Simulation summary

1. EtCOOH adsorbed on amorphous SiO2 with 2.1 OSiMe3 and 2.1 OH per nm², coverage 0.69 per nm², intact: ωB97M-V//r2SCAN+rVV10 (remark: not checked against measurements; distant slab atoms move, so it may depend on the cell's size; one small patch, and a learned potential made the glass; the surface is metastable, as it has a lower form; at best metastable, as a reacted form is lower in r2SCAN+rVV10) adsorption energy (negative if bound) -0.79 eV
2. HfCl₄ adsorbate on Si(111) with a complete Si–H termination layer, coverage 0.87 per nm², intact: RPA+rSE@PBEsol//r2SCAN+rVV10 (remark: not checked against measurements) adsorption energy (negative if bound) -0.40 eV
3. SiH3Cl adsorbed on Si-terminated TiSi(210) (axes b < c < a): r2SCAN+rVV10//rev-vdW-DF2 (remark: the same calculation in rev-vdW-DF2 missed its lab check) adsorption energy (negative if bound) -1.47 eV, formation energy (against SiH4(g), HCl(g) and H2(g)) -2.26 eV
4. H₂S bound to hydroxylated bixbyite-phase Y₂O₃(111), areal density of bridging OH 3.1/nm², coverage 0.52 per nm², intact: RPA+rSE@PBEsol//r2SCAN+rVV10 (remark: not checked against measurements; at best metastable, as a reacted form is lower in r2SCAN+rVV10) adsorption energy (negative if bound) -0.55 eV
5. NH2 adsorbed on hydroxylated monoclinic HfO2(-111), with 2.3 terminal OH and 2.3 bridging OH per nm², coverage 0.76 per nm², intact: r2SCAN+rVV10 (remark: not checked against measurements) adsorption energy (negative if bound) -1.31 eV
6. B₂H₆ on β-Si₃N₄(0001) with 6.0 F and 6.0 NH per nm², coverage 0.67 per nm², intact: ωB97M-V//r2SCAN+rVV10 (remark: not checked against measurements) adsorption energy (negative if bound) -0.32 eV
7. cyclo-C(CH₂CH₃)CH₂CH₂CH₂CH_ads at the Ru(0001) surface: RPBE//rev-vdW-DF2 (remark: the same calculation in rev-vdW-DF2 missed its lab check) adsorption energy (negative if bound) 0.24 eV, formation energy (against CH4(g) and H2(g)) 7.03 eV
8. HfI₄ at bare θ-TaN(0001) with Ta termination, coverage 1.12 per nm², intact: r2SCAN+rVV10 (remark: this method missed its lab check; partly dissociated, with a bond stretched by over 18%; the surface is metastable, as it has a lower form) adsorption energy (negative if bound) -6.30 eV
9. CH₄ on clean Ge(100)-p(2×2) with buckled dimers, coverage 0.78 per nm², intact: r2SCAN+rVV10 (remark: this method missed its lab check) adsorption energy (negative if bound) -0.18 eV
10. N2H4 adsorbed on Rh(211): rev-vdW-DF2 (remark: this method missed its lab check) adsorption energy (negative if bound) -1.78 eV, formation energy (against NH3(g) and H2(g)) 0.11 eV
11. SiH₄ on fluorinated α-Al₂O₃(0001) with 5.1 nm⁻² terminal F and 5.1 nm⁻² bridging F, coverage 0.73 per nm², intact: r2SCAN+rVV10 (remark: not checked against measurements) adsorption energy (negative if bound) -0.33 eV
12. Mo₂N(001) slab (β phase, Mo/N termination) with PH₃ adsorbed: r2SCAN+rVV10//rev-vdW-DF2 (remark: the same calculation in rev-vdW-DF2 missed its lab check) adsorption energy (negative if bound) -1.37 eV
13. adsorbed CH₃ on clean NiAl(110), coverage 1.08 per nm², intact: vdW-DF2 (remark: the same calculation in r2SCAN+rVV10 missed its lab check) adsorption energy (negative if bound) -1.44 eV
14. MoOCl₃ adsorbed on Mo(110) with an Cl precoverage of 5.3 nm⁻², 1.12 nm² cell: r2SCAN+rVV10//rev-vdW-DF2 (remark: the same calculation in rev-vdW-DF2 missed its lab check on clean surfaces; the layer rearranges into a higher form than its reference, and a lower one may exist; it may split as it lands) adsorption energy (negative if bound) -4.11 eV
15. SiH2(NHtBu)2 adsorbed on Si0.5Ge0.5(100)-(2×1), with one H on each dimer atom, coverage 0.41 per nm², intact: rev-vdW-DF2//r2SCAN+rVV10 (remark: not checked against measurements; one random arrangement of the alloy) adsorption energy (negative if bound) -0.52 eV
16. Hf(NMe2)4 adsorbed on bare anatase TiO2(101), coverage 0.52 per nm², intact: RPA+rSE@PBEsol//r2SCAN+rVV10 (remark: not checked against measurements; partly dissociated, with a bond stretched by over 18%) adsorption energy (negative if bound) -4.48 eV